Simulation summary

[HSE06] alpha-cristobalite germania (space group P4₁2₁2), fluorine atom occupying an oxygen lattice site: ε(+/-) − E_v = 3.93 eV, E_c − ε(+/-) = 1.52 eV